Computed values

formula, space group, case, method, distance between Ar and its nearest neighbor C in the 0 charge state [Å], distance between Ar and its nearest neighbor N in the -2 charge state [Å], distance between Ar and its nearest neighbor C in the -4 charge state [Å]
Si2CN4, "Aea2, no. 41", argon at an interstitial site (Ar_i), HSE, 2.70, 2.83, 2.83